At the r2SCAN ΔSCF level, the O atom (of those within 4 Å) whose 1s level changes most at interstitial H (charge -1) in amorphous In-Ga oxide (In:Ga = 1:2) (remark: not checked against measurements; a learned potential made the glass; without the cell's charged background, about 0.2 eV higher per unit of positive charge; some sites include a lasting rearrangement of the glass; most sites probably have a lower form) shows an avg. ΔBE(O 1s) (8 sites, vs. mean O BE of the defect-free film) of -0.43 eV, an O 1s core-level binding energy shift relative to the O average in the defect-free film (minimum over 8 sites) of -1.30 eV and a highest O 1s core-level shift among 8 sites, relative to the mean O 1s binding energy of the defect-free film of 0.50 eV. At the ωB97M-V/C-PCM//B3LYP-D4 level, the aqueous cleavage of the Si-Si bond of SiH(OH)-SiH2 in the ring SiH(OH)(SiH2)3 (a cluster model of amorphous silicon) by HF (3 further explicit waters, etchant at 1 mol/L, associative path) (remark: this method missed its lab check; in ωB97M-V/SMD it lies below a neighboring minimum, so is no barrier from that side) shows a Gibbs free energy change at 25 °C from the isolated reactants to the third transition state (transfer of hydrogen) of 18.2 kJ/mol. At the RPBE//rev-vdW-DF2 level, CH$_2$CHCH$_2$* dissociation to CH$_2$CHCH* + H* on Si-terminated PtSi(011) (cell axes ordered b < a < c) (remark: not checked against measurements) shows a surface reaction energy ΔE, each adsorbate in its own cell of -0.53 eV. According to HSE06 on r2SCAN geometries, a Ga atom (bonded to 4 O; 3.54 Å from the defect) at an O vacancy (charge +2; the missing O was bonded to 4 Ga; nearest metals Ga at 2.2 Å, Ga at 2.2 Å, Ga at 2.5 Å, Ga at 2.7 Å and Ga at 3.5 Å) in amorphous In-Ga oxide (In:Ga = 1:5) (remark: such values missed their lab check; a learned potential made the glass) has a ⁷¹Ga quadrupole coupling constant (C_Q) of -25.4 MHz. According to r2SCAN ΔSCF on r2SCAN+rVV10 geometries, an N atom (bonded to 2 C and Hf, and to W of the surface; one of 3 alike) of intact adsorbed Hf(NMe2)4 on bare W(110) (coverage 0.88 per nm²) (remark: its lab check passed, but had no case like this; at best metastable, as a reacted form is lower) has a N 1s binding energy (referenced to the Fermi level, calibrated to one measured line) of 398.70 eV. According to DFT-r2SCAN, one chlorine atom per cell adsorbed on MnP-type PdSi(010) (slab cell with in-plane area A = 137 Å^2) has a mean Si-Cl bond length between added atoms and substrate of 2.09 Å. According to HSE06 on r2SCAN geometries, an O atom (bonded to 1 In, 1 Ga and 2 Zn; 3.19 Å from the defect) at interstitial H (charge -1; as H on metal; nearest metals Zn at 1.7 Å, Zn at 1.7 Å, In at 2.8 Å, Ga at 3.0 Å and Zn at 3.4 Å) in a-In–Ga–Zn–O with cation ratio In:Ga:Zn = 1:1:4 (remark: such values missed their lab check; a learned potential made the glass; usually not the lowest form at this charge) has an oxygen-17 quadrupolar coupling C_Q of 3.22 MHz. At the optB88-vdW on rev-vdW-DF2 geometries level, an ordered monolayer of the thiol C6H6S (R-SH → RS* + H*, R = phenyl, H* on a surface anion) on bare anatase TiO2(101) (5.17 molecules per nm², 2 per cell) (remark: this kind of calculation missed its lab check; such changes were mostly too negative) shows a change in work function after coating, taken as the vacuum-level step with band bending neglected of -1.01 eV. According to scalar-relativistic CCSD(T), a neutral Co atom interacting with a neutral Pb atom in vacuum (lowest electronic state found, head-on collision, vs. center-of-mass energy) (remark: not checked against measurements; lacks spin-orbit coupling, which matters here) has a distance of closest approach at 30 eV of 1.419 Å and a distance of closest approach at 100 eV of 1.148 Å. According to r2SCAN+rVV10//rev-vdW-DF2, the reaction 1/2 [RhCl(CO)2]2(g) + 1/3 H2(g) → Rh(s) + 2 CO(g) + 2/3 HCl(g) + 1/3 Cl(g) (remark: this method missed its lab check, putting depositions too far uphill) has a reaction energy without zero-point or thermal corrections of 2.51 eV, a Δ$_r$G at 200 °C, p$_i$ = 1 bar for every gas of 0.97 eV, a Δ$_r$G at 300 °C, p$_i$ = 1 bar for every gas of 0.67 eV and a Δ$_r$G at 400 °C, p$_i$ = 1 bar for every gas of 0.38 eV. According to r2SCAN + Boltzmann transport, orthorhombic MgNiGe (#62) (remark: this method missed its lab check) has an EMFP at 295 K, ∥ a (ρλ product / phonon-limited resistivity) of 6.87 nm, a b-axis electron mean free path at 295 K, ρλ/ρ$_{ph}$ of 7.84 nm, an EMFP at 295 K, ∥ c (ρλ product / phonon-limited resistivity) of 8.86 nm, a current-weighted electron mean free path along the a axis at 295 K of 8.33 nm, a λ$_e$ along b (current-weighted, T = 295 K) of 9.30 nm and a current-weighted average electronic mean free path in the c direction at 295 K of 11.0 nm. According to r2SCAN+rVV10, orthorhombic Pca2_1 HfO$_2$ doped with Si on 3.12% of the cation sites, with uncompensated vacancies on 1.56% of the O sites (zero external stress, one special quasi-random Hf$_{31}$SiO$_{63}$ cell, domain-wall-free switching with interchange of the spacer and polar layers) has a mean anion travel with respect to the cation sublattice of 0.528 Å and a path-averaged effective charge of an anion of -1.95 e.